Simulation summary

When a (112)-oriented surface of NaAu$_4$F$_5$ (I4/m) is calculated with r2SCAN+rVV10 (remark: perhaps lowered by a distortion), the surface energy is 0.3 J/m².